Simulation summary

With RPBE//r²SCAN+rVV10, we obtain for the reaction In* + 3 F* + 2 SiBr4(g) → In vacancy + InFBr2(g) + 2 SiFBr3(g) at a top In atom (originally bonded to 3 O and 3 F) on fluorinated bixbyite In₂O₃(111) with 3.4 F/nm² (1.78 nm² surface cell) (remark: r2SCAN+rVV10 missed its lab check on which materials etch) an overall reaction energy, normalised to the number of atoms removed of 1.37 eV.

Calculations on the reaction Zn* + 2 F* + 2 pyridine(g) → Zn vacancy + ZnF2(py)2(g) (py = pyridine) at a top Zn atom (originally bonded to 4 F and 1 O) on fluorinated wurtzite ZnO(10-10), with 11.9 F per nm² (1.34 nm² cell) with RPBE//r²SCAN+rVV10 (remark: not checked against measurements; the surface is metastable, as it has a lower form) yield an overall reaction energy, normalised to the number of atoms removed of 0.14 eV.

Calculations on the reaction La* + 3 Cl* + 2 PMe3(g) → La vacancy + LaCl3(PMe3)2(g) at a top La atom (originally bonded to 8 Cl) on LaCl3(10-10) (1.96 nm² cell) with r²SCAN+rVV10 (remark: not checked against measurements) yield an overall reaction energy, normalised to the number of atoms removed of 2.69 eV.

With ωB97M-V//r²SCAN+rVV10, we obtain for the reaction Zr* + 4 F* + 2 SiI4(g) → Zr vacancy + ZrF2I2(g) + 2 SiFI3(g) at a top Zr atom (originally bonded to 6 F) on ZrF₄ (β polymorph), (100) surface (1.54 nm² surface cell) (remark: r2SCAN+rVV10 missed its lab check on which materials etch) an overall reaction energy, normalised to the number of atoms removed of 3.05 eV.

Calculations on the etch reaction CuCl2(s) + en(g) → CuCl2(en)(g) (en = ethylenediamine) of CuCl₂ bulk phase (C2/m) with HSE06-D3(BJ)//r²SCAN+rVV10 (remark: only r2SCAN+rVV10 has a lab check's verdict) yield an overall reaction energy, normalised to the number of atoms removed of 0.19 eV.

Calculations on the reaction Ca* + 2 F* + HCl(g) → Ca vacancy + CaFCl(g) + HF(g) at a top Ca atom (originally bonded to 7 F) on (111) CaF₂ (1.52 nm² surface cell) with r²SCAN+rVV10 (remark: this method missed its lab check on which materials etch) yield an overall reaction energy, normalised to the number of atoms removed of 6.29 eV.

With r²SCAN+rVV10, we obtain for the reaction Zr* + 4 F* + Sn(acac)2(g) → Zr vacancy + ZrF3(acac)(g) + SnF(acac)(g) at a top Zr atom (originally bonded to 6 F) on ZrF₄ (β polymorph), (1̄11) surface (1.80 nm² surface cell) (remark: this method missed its lab check on which materials etch) an overall reaction energy, normalised to the number of atoms removed of 2.29 eV.

Calculations on the reaction Zr* + 4 F* + HI(g) → Zr vacancy + ZrF3I(g) + HF(g) at a top Zr atom (originally bonded to already come out onto the surface, 6.4 Å from its site, and has 6 F) on fluorinated m-ZrO₂(1̄11) with 18.0 F/nm² (1.33 nm² cell of a rebuilt version of the surface) with ωB97M-V//r²SCAN+rVV10 (remark: r2SCAN+rVV10 missed its lab check on which materials etch; the surface has many rebuilt forms, and lower ones may exist; the surface is metastable, as it has a lower form) yield an overall reaction energy, normalised to the number of atoms removed of 2.89 eV.

With ωB97M-V//r²SCAN+rVV10, we obtain for the reaction Al* + 3 F* + 2 C2H6(g) → Al vacancy + AlF(C2H5)2(g) + 2 HF(g) at a top Al atom (originally bonded to 5 F) on alpha-AlF₃ (011̄2), 5-fold coordinated site (1.92 nm² surface cell) (remark: r2SCAN+rVV10 missed its lab check on which materials etch) an overall reaction energy, normalised to the number of atoms removed of 9.34 eV.

With r²SCAN+rVV10, we obtain for the etch reaction LaF3(s) + iPrOH(g) → LaF2(OiPr)(g) + HF(g) of LaF₃ bulk phase (P-3c1) an overall reaction energy, normalised to the number of atoms removed of 5.21 eV.

Calculations on the etch reaction CoCl2(s) + CO(g) → CoCl2(CO)(g) of CoCl₂ bulk phase (R-3m) with RPBE//r²SCAN+rVV10 (remark: only r2SCAN+rVV10 has a lab check's verdict; another spin state is close in energy) yield an overall reaction energy, normalised to the number of atoms removed of -0.05 eV.

Calculations on the reaction Al* + 3 F* + 2 Si(CH3)3(OCH3)(g) → Al vacancy + AlF(OCH3)2(g) + 2 SiF(CH3)3(g) at a top Al atom (originally bonded to 3 F and 3 O) on fluorinated α-Al₂O₃(0001) with 10.2 F/nm² (1.37 nm² cell of a rebuilt version of the surface) with rev-vdW-DF2//r²SCAN+rVV10 (remark: r2SCAN+rVV10 missed its lab check on which materials etch; the starting site has a lower form; the surface has many rebuilt forms, and lower ones may exist) yield an overall reaction energy, normalised to the number of atoms removed of 3.98 eV.